Computed values

| formula | theory | remark | formation energy when neutral (from α-B and α-S) [eV] |
|---|---|---|---|
| free-standing 2H-MoS₂ monolayer with B at the S site | r2SCAN+rVV10 | not checked against measurements | 4.10 |